compound, symmetry, case, method, remark, result
gas-phase dissociation CoCl2(NCMe)⁻ (in loosely held pieces) → CoCl(NCMe)⁻ (rearranged) + Cl, -, NCMe: acetonitrile, ωB97M-V//ωB97X-D3(BJ), not checked against measurements; a ground state's spin is unsure, dissociation energy at 0 K 4.88 eV
wurtzite gallium nitride, -, "H–As defect pair (H_i–As_N), most stable geometry for each charge state", DFT (r2SCAN), not checked against measurements, "lowest principal value of the elastic dipole (positive if it expands the crystal) (charge -1, Fermi level at the valence band top) 23.5 eV; middle principal value of the elastic dipole (positive if it expands the crystal) (charge -1, Fermi level at the valence band top) 23.8 eV; highest principal value of the elastic dipole (positive if it expands the crystal) (charge -1, Fermi level at the valence band top) 30.4 eV"
SiH2N(CH3)2 on Si-terminated NbSi2(10-12), -, -, optB88-vdW//rev-vdW-DF2, the same calculation in rev-vdW-DF2 missed its lab check, "formation energy (against CH4(g), NH3(g), SiH4(g) and H2(g)) -0.07 eV"
MoO((CH3)3CN)* decomposition to MoO* and (CH3)3CN* over Mo(111), -, -, harmonic transition-state theory on rev-vdW-DF2, this method missed its lab check on barriers, "log10 of the forward rate constant in s⁻¹ (200 °C) 0.1; log10 of the forward rate constant in s⁻¹ (300 °C) 2.4; log10 of the forward rate constant in s⁻¹ (400 °C) 3.9; log10 of the backward rate constant in s⁻¹ (300 °C, per site at unit coverages) 8.0"
"initially bare Si0.5Ge0.5(100), with buckled dimers (p(2×2)), after adsorbing 13.1 Br per nm²", -, 1.23 nm² cell, r2SCAN+rVV10, "a rebuilt layer, which a real surface needn't reach; from a provisional projection; one random arrangement of the alloy", mean ICOHP of the intact back bonds to Ge before the modification (surface Ge bonded to 1 Br of the added atoms) -4.55 eV; mean ICOHP of the intact back bonds to Ge after the modification (surface Ge bonded to 1 Br of the added atoms) -4.96 eV
non-crystalline Ga2O3, -, "O atom (bonded to 3 Ga; 2.99 Å from the defect) at interstitial H (charge +1; as a hydroxyl; nearest metals Ga at 2.4 Å, Ga at 2.5 Å, Ga at 2.7 Å, Ga at 3.1 Å and Ga at 3.3 Å)", DFT (r2SCAN), such values missed their lab check; a learned potential made the glass; includes a lasting rearrangement of the glass, quadrupole coupling C_Q of ¹⁷O 5.95 MHz; field-gradient asymmetry η 0.63
non-crystalline InGaZnO4, -, "Ga atom (with a share of the trapped electrons; neighbours O at 1.88, 1.91 and 1.93 Å; nearest metal Ga at 2.70 Å; 3.1 Å from the defect) at interstitial H (charge -1; as a hydroxyl; nearest metals Zn at 2.6 Å, Zn at 2.7 Å, In at 2.7 Å, Ga at 3.1 Å and Ga at 3.3 Å)", LAK on r2SCAN geometries, "such values missed their lab check; a learned potential made the glass; metals trap two of the electrons, and in HSE06 such forms are almost never as stable as charge +1; includes a lasting rearrangement of the glass; the sign means little, as η is near 1", quadrupole coupling C_Q of ⁷¹Ga -23.4 MHz; field-gradient asymmetry η 0.88
"methyl-terminated amorphous SiO2 with residual OH (2.8 Si-CH3 and 1.4 OH per nm²), a model of SiOCH", -, "reaction O-H* + AlH3(NMe3) → O-AlH2(NMe3)* + H2 (AlH3(NMe3) = trihydrido(trimethylamine)aluminium), surface cell area 1.45 nm², p = 10 Pa", transition-state theory on HSE06-D3(BJ)//r2SCAN+rVV10, r2SCAN+rVV10 missed its lab check on sticking probabilities; one patch of a glass that a learned potential made; the slab may have a lower form, "log10 of the net rate per site in s⁻¹, ignoring competing reactions (150 °C) 3.1; log10 of the net rate per site in s⁻¹, ignoring competing reactions (250 °C) 2.3; log10 of the net rate per site in s⁻¹, ignoring competing reactions (350 °C) 1.9; log10 of the net rate per site in s⁻¹, ignoring competing reactions (450 °C) 1.6"
Pca2_1 ZrO2 (101) slab in vacuum (4 cation layers), -, "c as the polar axis, 1×2 slab, 1 O²⁻ removed from the negative side and placed on the positive side in each 74 Å² cell", r2SCAN+rVV10, not checked against measurements; it may have no barrier to the lower form; only metastable, mean bond length in cation layer 1 (counted from the polarization's positive face) 2.057 Å; mean bond length in cation layer 2 (counted from the polarization's positive face) 2.155 Å; mean bond length in cation layer 3 (counted from the polarization's positive face) 2.147 Å; mean bond length in cation layer 4 (counted from the polarization's positive face) 2.070 Å
"InP(100)-(2×2), ending in P dimers with one H each", -, -, PBEsol ΔSCF on r2SCAN+rVV10 geometries, "its lab check passed, but had no case like this", "core-level P 2p3/2 binding energy (interior line, about 6 Å deep, from the vacuum level, calibrated to one measured line) 133.35 eV"
pristine (0001) facet of Ru, -, "ordered monolayer of the thiol C10H5F17S (R-SH → RS* + ½ H2, R = 1H,1H,2H,2H-perfluorodecyl), 2.27 molecules per square nanometre, with 1 in the computational cell", rev-vdW-DF2, -, number of gauche bonds in the tails 0 per cell; mean number of bonds to the surface 3 per molecule; mean bond length from the molecule's S to the surface's Ru 2.32 Å
"polar orthorhombic HfO2 whose cation sites are 6.25% Y and 6.25% Gd, with 3.12% of the O sites vacant to compensate", -, "unstressed, disorder represented by a single Hf28Y2Gd2O62 quasirandom cell", r2SCAN+rVV10, not checked against measurements; 4f levels left out, computed band gap (counting any defect levels) 4.20 eV
amorphous In-Ga-Zn oxide (In:Ga:Zn = 5:1:3), -, "O atom (bonded to 4 In; 3.70 Å from the defect) at interstitial H (charge -1; as H on metal; nearest metals In at 2.0 Å, In at 2.0 Å, Zn at 2.4 Å, Zn at 2.8 Å and In at 3.6 Å)", DFT (r2SCAN), such values missed their lab check; a learned potential made the glass; usually not the lowest form at this charge, quadrupole coupling C_Q of ¹⁷O 2.60 MHz; field-gradient asymmetry η 0.48
gas-phase dissociative ionization e⁻ + Si(nPr)F2 → Si(nPr)F + F⁺ + 2 e⁻, -, -, PBE0-D3(BJ)//ωB97X-D3(BJ), not checked against measurements, thermochemical threshold energy at 0 K 22.65 eV
gas-phase reaction Hf(NMe2)3(NEtMe) → Hf(NHMe)(NMe2)3 + C2H4, -, -, transition-state theory on CCSD(T)//PBE0-D3(BJ), not checked against measurements, log10 of the high-pressure rate constant in s⁻¹ (200 °C) -17.5; log10 of the high-pressure rate constant in s⁻¹ (300 °C) -12.2; log10 of the high-pressure rate constant in s⁻¹ (400 °C) -8.4
hydroxylated m-HfO2(-111) with terminal and bridging OH coverages of 2.3 and 2.3 nm⁻², -, "S atom (bonded to 3 O and C) of intact adsorbed MeSO3H, at a coverage of 0.76/nm²", HSE06 ΔSCF on r2SCAN+rVV10 geometries, "not checked against measurements; at best metastable, as a reacted form is lower", core-level S 2p3/2 binding-energy shift (relative to S bonded to 3 O and C in gaseous MeSO3H) 0.30 eV
tungsten, Im-3m, Sb substituting for W at the (112) coherent twin boundary, PBEsol on r2SCAN geometries, not checked against measurements, "segregation energy (on the site nearest the fault plane, negative if bound) -0.303 eV; segregation energy (on the lowest site near the fault, negative if bound) -0.445 eV"
the gas-phase dissociation FeCpMe(CO) → FeCpMe + CO, -, -, ωB97M-V//ωB97X-D3(BJ), not checked against measurements; a structure keeps a stray imaginary mode, bond dissociation energy at 0 K 0.54 eV
the reaction C2H4* → 2 CH2* on Al-terminated Al3Ti(110), -, -, harmonic transition-state theory on rev-vdW-DF2, this method missed its lab check on barriers, "log10 of the forward rate constant in s⁻¹ (200 °C) 0.7; log10 of the forward rate constant in s⁻¹ (300 °C) 3.0; log10 of the forward rate constant in s⁻¹ (400 °C) 4.6; log10 of the backward rate constant in s⁻¹ (300 °C, per site at unit coverages) -0.6; log10 of the reaction probability per collision from the gas (300 °C) -9.8"
"Si(100)-(2×1) with 0.5 ML NH2 and 0.5 ML H (one of each on every dimer, NH2 all on one side of the row)", -, "band of the bend of SiH bonded to three Si (2 modes per cell) at the reacting site after the step N-H* + SiMe3(NMe2) → N-SiMe3* + HNMe2, supercell cross-section 1.2 nm²", DFT-PBEsol, "not checked against measurements; the product may have lower forms; rough, from few k-points", "infrared intensity (per cell, summed over both in-plane directions) 540 km/mol"
aqueous species In(C10H8N2)(H2O)4³⁺, -, "octahedral, singlet, ligand bound by 2 ring N; ligand, in any protonation state: 2,2′-bipyridine", ωB97M-V/SMD//B3LYP-D4 with no outer waters, -, lowest Wiberg bond order from In to the ligand's ring N 0.37; highest Wiberg bond order from In to the ligand's ring N 0.38; lowest Wiberg bond order from In to water 0.30; highest Wiberg bond order from In to water 0.32
gas-phase protolysis Pt(acac)2 + HI → Pt(acac)I + Hacac, -, "Hacac: acetylacetone (enol), acac: acetylacetonate", ωB97M-V//ωB97X-D3(BJ), this method missed its lab check on transition metals' reaction enthalpies, reaction enthalpy at 298 K 71.0 kJ/mol; Gibbs energy of reaction at 100 °C and 1 bar 40.8 kJ/mol; Gibbs energy of reaction at 200 °C and 1 bar 32.6 kJ/mol; Gibbs energy of reaction at 300 °C and 1 bar 24.5 kJ/mol; Gibbs energy of reaction at 400 °C and 1 bar 16.5 kJ/mol
HfMoP, P-62m, crystal structure from r2SCAN, DFT (r2SCAN), -, mean Fermi velocity 3.73 ×10⁵ m/s
CHCHC adsorbate on Rh(211), -, -, rev-vdW-DF2, -, net Bader charge on the adsorbate -0.47 e; work function change on adsorption (one adsorbate per 1.07 nm²) -0.29 eV; highest harmonic wavenumber of the adsorbate 3011 cm-1